alpha-quartz SiO2, Mg–H defect pair (Mg_Si–H_i), charge 0, spin 1/2, about C1 symmetry, nucleus: Si with 4 O at 1.61 Å, 1.61 Å from the atom with the most spin by PBEsol on HSE06 geometries (remark: the isotropic part lacks core polarization) → isotropic ²⁹Si hyperfine parameter A_iso 17.0 MHz, b(²⁹Si) (A∥ = a + 2b) 0.72 MHz
β-Si3N4 (P63/m), interstitial Pt, charge -1, spin 1/2, about C3h symmetry, nucleus: Si with 4 N at 1.73 to 1.74 Å, 6.06 Å from the atom with the most spin, mean of 6 alike by PBEsol on HSE06 geometries (remark: this charge is never the stable one; the isotropic part lacks core polarization) → isotropic ²⁹Si hyperfine parameter A_iso -1.89 MHz, b(²⁹Si) (A∥ = a + 2b) -0.05 MHz
Si-I, Si self-interstitial (Si_i), charge -1, spin 1/2, about C2v symmetry, nucleus: Si with 4 Si at 2.35 to 2.37 Å, 2.95 Å from the atom with the most spin, mean of 4 alike by r²SCAN on HSE06 geometries (remark: probably depends on the cell's size; sensitive to the k-mesh; the isotropic part lacks core polarization) → isotropic ²⁹Si hyperfine parameter A_iso -91.9 MHz, b(²⁹Si) (A∥ = a + 2b) -2.27 MHz
sinoite (Si2N2O), Zn on the Si site (ZnSi), charge -1, spin 1/2, about C1 symmetry, nucleus: Si with 1 O at 1.62 Å and 3 N at 1.71 to 1.73 Å, 1.73 Å from the atom with the most spin, the lower in isotropic coupling's size of 2 such by DD-PBE0 on HSE06 geometries (remark: the isotropic part lacks core polarization) → isotropic ²⁹Si hyperfine parameter A_iso 29.4 MHz, b(²⁹Si) (A∥ = a + 2b) 0.30 MHz
4H-SiC (P63mc), B–N defect pair (BC–NC), 4H polytype, charge +1, spin 1/2, on the hexagonal site of C and the quasi-cubic site of C, about C1 symmetry, nucleus: Si with 3 C at 1.89 to 1.90 Å and 1 B at 1.92 Å, 1.92 Å from the atom with the most spin by PBEsol on HSE06 geometries (remark: the isotropic part lacks core polarization) → isotropic ²⁹Si hyperfine parameter A_iso 12.5 MHz, b(²⁹Si) (A∥ = a + 2b) 0.30 MHz
zincblende SiGe, vacancy–F defect pair (V_Ge–F_i), an ordered alloy, charge -1, spin 1, about Cs symmetry, nucleus: Si with 4 Ge at 2.40 to 2.41 Å, 2.41 Å from the atom with the most spin, mean of 2 alike by DFT-HSE06 (remark: the isotropic part lacks core polarization) → isotropic ²⁹Si hyperfine parameter A_iso -10.3 MHz, b(²⁹Si) (A∥ = a + 2b) -2.57 MHz